DFT results

## reaction Ti(CH3CH(CH3)O)4(NH2)* + H* → Ti(CH3CH(CH3)O)3(NH2)* + CH3CH(CH3)OH* on N/Ti-terminated TiN(100)
optB88-vdW//rev-vdW-DF2 results
remark: this method puts whole depositions too far uphill
reaction energy (each species adsorbed separately): 0.47 eV